1. Ge2Sn2TeSSe2 (space group Cm): DFT-LDA (remark: doubtful: it includes the strain energy of another functional's geometry) energy of mixing from GeSnSSe and GeSnTeSe in the Cm structure 12.54 meV/atom